{"formula": "zirconium trialuminide", "sg": "No. 139", "case": "unsupported 1.27-nm-thick nanosheet with (110) faces, made, D0₂₃ structure, symmetric 9-layer slab ending in Al layers on each face", "xc": "PBEsol on rescaled r2SCAN geometries", "remark": "this method missed its lab check on elements' work functions", "work function [eV]": 4.14}
{"formula": "initially clean ZrN(100) after adsorption of 1.2 H atoms per nm²", "case": "lateral cell area of 0.84 nm²", "xc": "r2SCAN+rVV10", "work function [eV]": 3.07, "work-function difference, modified minus unmodified surface [eV]": 0.79}